DFT results

Rb2KGaBi2 (Ibam) / r2SCAN+rVV10 / number of 4p electrons per rubidium atom in filled states 6.0 / DOS-weighted average of E − E_VBM over occupied Rb 4p states -12.23 eV / number of 3p electrons per potassium atom in filled states 6.0 / DOS-weighted average of E − E_VBM over occupied K 3p states -14.96 eV / number of 4s electrons per gallium atom in filled states 1.2 / DOS-weighted average of E − E_VBM over occupied Ga 4s states -5.67 eV
Sc5ZrIn4 (P4/mmm) / r2SCAN / number of 5p electrons per indium atom in filled states 2.5 / DOS-weighted average of E − EF over occupied In 5p states -2.52 eV
Sc4PtGa12 (Im-3m) / r2SCAN / number of 3d electrons per scandium atom in filled states 2.0 / DOS-weighted average of E − EF over occupied Sc 3d states -2.26 eV / number of 5d electrons per platinum atom in filled states 8.9 / DOS-weighted average of E − EF over occupied Pt 5d states -4.47 eV / number of 4s electrons per gallium atom in filled states 1.1 / DOS-weighted average of E − EF over occupied Ga 4s states -6.74 eV
FrCuAmS3 (Cmcm) / r2SCAN+rVV10 / number of 3d electrons per copper atom in filled states 9.6 / DOS-weighted average of E − EF over occupied Cu 3d states -2.38 eV / number of 6d electrons per americium atom in filled states 2.3 / number of 5f electrons per americium atom in filled states 6.3 / DOS-weighted average of E − EF over occupied Am 5f states -1.08 eV / number of 3p electrons per sulfur atom in filled states 4.7